Computed values

With r²SCAN+rVV10, we obtain for TiO₂:La (rutile, 2 La_Ti + 1 V_O in 8 f.u.) ((001) epilayer, -2% biaxial strain, most stable atomic arrangement identified, sp. gr. P1) (remark: not checked against measurements; the rutile cell is partly reconstructed) a La effective coordination number of 6.2, a max. La displacement from ideal site of 0.74 Å and a max. O displacement from ideal site of 0.84 Å.

With DFT-r2SCAN, we obtain for layered h-Al₀.₇₅Sc₀.₂₅N (constrained flat) doped with 4.17 cat.% Be and with O on 4.17% of the anion sites (stress-free, Al₃₄Sc₁₂Be₂N₄₆O₂ SQS supercell, one configuration) (remark: not checked against measurements) a ΔE vs. wurtzite (B4) of 132.8 meV per formula unit.

Calculations on an O atom (bonded to 1 Ga and 3 Zn; 3.96 Å from the defect) at an O vacancy holding one H (charge -1; as H on metal; the missing O was bonded to 1 In, 1 Ga and 2 Zn; nearest metals Zn at 1.6 Å, In at 1.6 Å, Zn at 2.1 Å, Zn at 2.4 Å and Ga at 2.9 Å) in a-In–Ga–Zn–O with cation ratio In:Ga:Zn = 1:1:4 with LAK on r²SCAN geometries (remark: such values missed their lab check; a learned potential made the glass; it may ionize in a larger cell; metals trap two of the electrons, and in HSE06 such forms are almost never as stable as charge +1) yield an electric quadrupole coupling constant C_Q of the O-17 nucleus of -2.94 MHz.

Calculations on the elementary step CH₂NCH* → CHNCH* + H* at the Al/Ir-terminated (110) surface of IrAl with optB88-vdW//rev-vdW-DF2 (remark: the same calculation in rev-vdW-DF2 missed its lab check) yield an E_TS − E_IS, with the adsorbed reactant as initial state of 0.64 eV.